When the 197Au Mössbauer parameters of BaAuIn₆ [No. 123] is calculated with r²SCAN, the quadrupole splitting (QS) at the Au site is 0.47 mm/s, the Vzz at the Au nucleus is 4.43 ×10²¹ V/m² and the ηQ(Au) is 0.00.

When the 197Au Mössbauer spectrum of NiPtAu [I4mm] is calculated with r²SCAN, the quadrupole splitting (QS) at the Au site is 0.11 mm/s, the Vzz at the Au nucleus is 0.99 ×10²¹ V/m² and the ηQ(Au) is 0.00.

We ran r²SCAN on the 197Au Mössbauer parameters of LaYAuSi₃ [No. 69] and found that its quadrupole splitting (QS) at the Au site is 1.04 mm/s, its Vzz at the Au nucleus is 9.71 ×10²¹ V/m² and its ηQ(Au) is 0.25.

We ran r²SCAN+rVV10 on the 197Au Mössbauer spectrum of Cs6AuH3F2 [C2/m] and found that its quadrupole splitting (QS) at the Au site is 0.27 mm/s, its Vzz at the Au nucleus is 2.39 ×10²¹ V/m² and its ηQ(Au) is 0.55.

When the 193Ir Mössbauer spectrum of TiRhIrPt [Pmmm] is calculated with r²SCAN, the quadrupole splitting (QS) at the Ir site is -1.15 mm/s, the Vzz at the Ir nucleus is -7.48 ×10²¹ V/m² and the ηQ(Ir) is 0.01.

We ran r²SCAN on the 193Ir Mössbauer parameters of Hf₃Co₂IrGa₃ [No. 189] and found that its quadrupole splitting (QS) at the Ir site is 6.29 mm/s, its Vzz at the Ir nucleus is 40.8 ×10²¹ V/m² and its ηQ(Ir) is 0.00.

When the 197Au Mössbauer parameters of PdAuGa [No. 189] is calculated with r²SCAN, the quadrupole splitting (QS) at the Au site is -1.11 mm/s, the Vzz at the Au nucleus is -10.1 ×10²¹ V/m² and the ηQ(Au) is 0.49.

When the 193Ir Mössbauer parameters of LaTi₂Ir₂ [No. 139] is calculated with r²SCAN, the quadrupole splitting (QS) at the Ir site is -3.88 mm/s, the Vzz at the Ir nucleus is -25.2 ×10²¹ V/m² and the ηQ(Ir) is 0.00.

We ran r²SCAN+rVV10 on the 197Au Mössbauer parameters of TlAuS [No. 51] and found that its quadrupole splitting (QS) at the Au site is -5.53 mm/s, its Vzz at the Au nucleus is -52.1 ×10²¹ V/m² and its ηQ(Au) is 0.05.

When the 197Au Mössbauer parameters of Sc₇Au₂Se₂ [No. 44] is calculated with r²SCAN, the quadrupole splitting (QS) at the Au site is 2.40 mm/s, the Vzz at the Au nucleus is 21.7 ×10²¹ V/m² and the ηQ(Au) is 0.52.

When the 197Au Mössbauer parameters of Y₄Cu₃Au [No. 25] is calculated with r²SCAN, the quadrupole splitting (QS) at the Au site is 2.73 mm/s, the Vzz at the Au nucleus is 22.8 ×10²¹ V/m² and the ηQ(Au) is 0.91.

When the 193Ir Mössbauer spectrum of ScNiIr2B [P4/mmm] is calculated with r²SCAN, the quadrupole splitting (QS) at the Ir site is -3.14 mm/s, the Vzz at the Ir nucleus is -19.1 ×10²¹ V/m² and the ηQ(Ir) is 0.65.

We ran r²SCAN on the 197Au Mössbauer spectrum of LaAu2Ge [P63/mmc] and found that its quadrupole splitting (QS) at the Au site is 0.32 mm/s, its Vzz at the Au nucleus is 3.06 ×10²¹ V/m² and its ηQ(Au) is 0.00.

When the 193Ir Mössbauer parameters of Y₂IrPtAl₄ [No. 38] is calculated with r²SCAN, the quadrupole splitting (QS) at the Ir site is -0.72 mm/s, the Vzz at the Ir nucleus is -4.49 ×10²¹ V/m² and the ηQ(Ir) is 0.52.

When the 197Au Mössbauer spectrum of Na6AuBr8 [I4/mmm] is calculated with r²SCAN+rVV10, the quadrupole splitting (QS) at the Au site is -0.35 mm/s, the Vzz at the Au nucleus is -3.31 ×10²¹ V/m² and the ηQ(Au) is 0.00.

We ran r²SCAN on the 197Au Mössbauer spectrum of La2Mg4CuAu [Amm2] and found that its quadrupole splitting (QS) at the Au site is 3.42 mm/s, its Vzz at the Au nucleus is 32.3 ×10²¹ V/m² and its ηQ(Au) is 0.02.

We ran r²SCAN on the 193Ir Mössbauer spectrum of Ca2Ir2Ge [C2/c] and found that its quadrupole splitting (QS) at the Ir site is -4.16 mm/s, its Vzz at the Ir nucleus is -25.6 ×10²¹ V/m² and its ηQ(Ir) is 0.58.

We ran r²SCAN on the 197Au Mössbauer parameters of MgAuGa₅ [No. 123] and found that its quadrupole splitting (QS) at the Au site is 0.69 mm/s, its Vzz at the Au nucleus is 6.52 ×10²¹ V/m² and its ηQ(Au) is 0.00.

When the 193Ir Mössbauer spectrum of U2Ir2Sn [P4/mbm] is calculated with r²SCAN, the quadrupole splitting (QS) at the Ir site is 4.99 mm/s, the Vzz at the Ir nucleus is 30.5 ×10²¹ V/m² and the ηQ(Ir) is 0.61.

When the 193Ir Mössbauer spectrum of La6CoIrIn2 [I4/mmm] is calculated with r²SCAN, the quadrupole splitting (QS) at the Ir site is 1.05 mm/s, the Vzz at the Ir nucleus is 6.84 ×10²¹ V/m² and the ηQ(Ir) is 0.00.

We ran r²SCAN on the 197Au Mössbauer parameters of Mg₃AuSn [No. 51] and found that its quadrupole splitting (QS) at the Au site is 0.44 mm/s, its Vzz at the Au nucleus is 4.01 ×10²¹ V/m² and its ηQ(Au) is 0.43.

When the 193Ir Mössbauer parameters of La₂IrCu₃Sn₄ [No. 115] is calculated with r²SCAN, the quadrupole splitting (QS) at the Ir site is -1.69 mm/s, the Vzz at the Ir nucleus is -10.9 ×10²¹ V/m² and the ηQ(Ir) is 0.00.

When the 197Au Mössbauer parameters of Ag₃Au₃Zn₁₀ [No. 189] is calculated with r²SCAN, the quadrupole splitting (QS) at the Au site is -0.97 mm/s, the Vzz at the Au nucleus is -8.84 ×10²¹ V/m² and the ηQ(Au) is 0.43.

When the 193Ir Mössbauer parameters of CaMg₃Ir [No. 11] is calculated with r²SCAN, the quadrupole splitting (QS) at the Ir site is 2.34 mm/s, the Vzz at the Ir nucleus is 14.8 ×10²¹ V/m² and the ηQ(Ir) is 0.38.